Calculated properties

PBE gives trimolybdenum silicide [Pm-3n] (on the lattice of Cr3Si) (remark: doubtful) a mean density of states in a window of roughly ±0.2 eV centred on EF of 0.403 states/eV per atom.